DFT results

When GaCu₂Ge₃ in P-4m2 is calculated with GAM, the theoretical band gap Eg is 0.00 eV.

We ran r2SCAN+D4 on CdCl₂ in R-3m and found that its V/N is 25.1 A^3/atom.

We ran HSE06+D3(BJ) on WMoTa₂S₈ in P1 (remark: doubtful: the cells may differ in a second way, such as a distortion that only some of them made, so their differences needn't come from the stated change) and found that its theoretical band gap Eg is 0.31 eV.

When Ga₂SbBi in I-42d (cell parameters taken from Al₂SbBi) is calculated with MACE-MPA-0 (machine-learned potential), the minimum optical phonon frequency ω_min at the Γ point (imaginary modes negative) is 49.73 cm^-1.